crystal & method & remark & threshold shift [V] & added thickness [Å] & energy per cation from its crystalline oxide [eV] \\
\hline
amorphous SiO$_2$/largely crystalline HfO$_2$ with an oxide layer whose cations are 50% Hg and 50% Mo & r²SCAN & a learned potential made the glass & -0.669 & 3.574 & -0.182 \\
amorphous SiO$_2$/largely crystalline HfO$_2$ with an oxide layer whose cations are 50% Lu and 50% Pm & r²SCAN & a learned potential made the glass & -0.480 & 2.574 & -0.069 \\
a-SiO$_2$/mostly crystalline HfO$_2$ interface with a 50/50 Ge/La mixed-oxide layer at 3.6×10¹⁴ cations per cm² & r²SCAN & a learned potential made the glass; this method failed its lab check & -0.225 & 1.429 & -0.119 \\
a-SiO$_2$/mostly crystalline HfO$_2$ interface with a 50/50 La/Nb mixed-oxide layer at 10.9×10¹⁴ cations per cm² & r²SCAN & a learned potential made the glass; this method failed its lab check & -0.447 & 4.671 & -0.347 \\
amorphous SiO$_2$/largely crystalline HfO$_2$ with an oxide layer whose cations are 50% Dy and 50% Sr & r²SCAN & a learned potential made the glass & -0.905 & 2.519 & -0.606 \\
amorphous SiO$_2$/largely crystalline HfO$_2$ with an oxide layer whose cations are 75% Te and 25% Ga & r²SCAN & a learned potential made the glass & -0.640 & 3.241 & -0.128 \\
amorphous SiO$_2$/largely crystalline HfO$_2$ with an oxide layer whose cations are 50% Ba and 50% In & r²SCAN & a learned potential made the glass & -0.942 & 2.740 & -0.677 \\
amorphous SiO2/largely crystalline HfO2 with an oxide layer of 50% Cs and 50% Sc & r²SCAN & a learned potential made the glass & -1.004 & 3.021 & -0.905 \\
amorphous SiO$_2$/largely crystalline HfO$_2$ with an oxide layer whose cations are 75% Ba and 25% Ca & r²SCAN & a learned potential made the glass & -1.330 & 2.842 & -1.245 \\
amorphous SiO2/largely crystalline HfO2 with an oxide layer of 75% Be and 25% Ti & r²SCAN & a learned potential made the glass & 0.125 & 1.446 & 0.411 \\
amorphous SiO$_2$/largely crystalline HfO$_2$ with an oxide layer whose cations are 75% P and 25% Al & r²SCAN & a learned potential made the glass & -0.291 & 3.415 & -0.634 \\
amorphous SiO2/largely crystalline HfO2 with an oxide layer of 50% Lu and 50% Ti & r²SCAN & a learned potential made the glass & -0.128 & 2.427 & 0.122 \\
amorphous SiO2/largely crystalline HfO2 with an oxide layer of 75% Gd and 25% Ge & r²SCAN & a learned potential made the glass & -0.382 & 2.639 & -0.083 \\
amorphous SiO$_2$/largely crystalline HfO$_2$ with an oxide layer whose cations are 75% Ce and 25% Lu & r²SCAN & a learned potential made the glass & -0.427 & 2.874 & 0.456 \\
amorphous SiO$_2$/largely crystalline HfO$_2$ with an oxide layer whose cations are 75% Ge and 25% Y & r²SCAN & a learned potential made the glass & -0.084 & 2.658 & 0.184 \\
amorphous SiO2/largely crystalline HfO2 with an oxide layer of 75% Al and 25% Nb & r²SCAN & a learned potential made the glass & 0.291 & 2.308 & 0.300 \\
a-SiO$_2$/mostly crystalline HfO$_2$ interface with a layer of Y oxide at a coverage of 10.9×10¹⁴ cations/cm² & r²SCAN & a learned potential made the glass; this method failed its lab check & -0.667 & 3.839 & -0.014 \\
amorphous SiO$_2$/largely crystalline HfO$_2$ with an oxide layer whose cations are 75% Pa and 25% Eu & r²SCAN & a learned potential made the glass & -0.340 & 3.173 & 0.062 \\
amorphous SiO2/largely crystalline HfO2 with an oxide layer of 75% Ta and 25% Sr & r²SCAN & a learned potential made the glass & -0.465 & 3.090 & -0.347 \\
amorphous SiO$_2$/largely crystalline HfO$_2$ with an oxide layer whose cations are 75% Ti and 25% Hg & r²SCAN & a learned potential made the glass & -0.390 & 2.483 & 0.079 \\
amorphous SiO$_2$/largely crystalline HfO$_2$ with an oxide layer whose cations are 75% Li and 25% Pb & r²SCAN & a learned potential made the glass & -0.996 & 1.485 & -0.582 \\
amorphous SiO2/largely crystalline HfO2 with an oxide layer of 75% Mo and 25% Dy & r²SCAN & a learned potential made the glass & -0.153 & 4.012 & -0.241 \\
amorphous SiO$_2$/largely crystalline HfO$_2$ with an oxide layer whose cations are 50% In and 50% Zr & r²SCAN & a learned potential made the glass & -0.121 & 2.538 & 0.472 \\
amorphous SiO2/largely crystalline HfO2 with an oxide layer of 75% Ge and 25% Pr & r²SCAN & a learned potential made the glass & -0.194 & 2.721 & 0.060 \\